vertical Bi₂Te₂Se/SnS heterostructure of monolayers; r2SCAN+rVV10 with HSE06 band edges (remark: unreliable, as it has next to no gap); ΔEc (Bi₂Te₂Se relative to SnS): -2.039 eV
vertical Bi₂Te₃/Sb₂Te₂Se heterostructure of monolayers; r2SCAN+rVV10 with HSE06 band edges (remark: unreliable, as it has next to no gap); ΔEc (Bi₂Te₃ relative to Sb₂Te₂Se): -0.708 eV
vertical BiBrTe/MgAl₂Se₄ heterostructure of monolayers; r2SCAN+rVV10 with HSE06 band edges; ΔEc (BiBrTe relative to MgAl₂Se₄): -1.327 eV
BiClTe on phosphorene; r2SCAN+rVV10 with HSE06 band edges; ΔEc (BiClTe relative to phosphorene): -0.727 eV
vertical Bi₂Te₂Se/HfSeS heterostructure of monolayers; r2SCAN+rVV10 with HSE06 band edges; ΔEc (Bi₂Te₂Se relative to HfSeS): -0.407 eV